Computed values

Q: What does GGA-PBEsol give for the band of the C-H stretch of CH2 bonded to C and N (mixed with the antisymmetric C-H stretch of CH2 bonded to two C; the highest in wavenumber of 3 such; one mode per cell) at the reacting site after the step O-H* + SiMe3(NC4H8) → O-SiMe2(NC4H8)* + CH4 on hydroxylated α-cristobalite SiO2(101) (single silanols, 4.9 OH/nm²) (cell covering 1.6 square nanometres) (remark: the product may have lower forms)?
A: The average bond length for the stretching mode is 1.102 Å.